* TaVSe5 (space group #2): vdW-DF-C09 cell volume per atom 21.6 Å³ per atom
* antiperovskite Mn3InN (space group Pm-3m): r2SCAN meta-GGA density of electronic states g(E) within roughly 0.2 eV on either side of the Fermi level 0.618 states/eV per atom, spin polarisation of the electronic states near the Fermi level -30.61 %, largest atomic spin magnetic moment 3.338 Bohr magnetons
* ordered Ge0.25Si0.75 (space group #156), at 4 GPa: GFN1-xTB (tight binding) calculated energy band gap 0.32 eV
* AuGa4AlSb6 (space group P3m1): PET-OMAD-S (machine-learned potential) cell volume per atom 28.6 Å³ per atom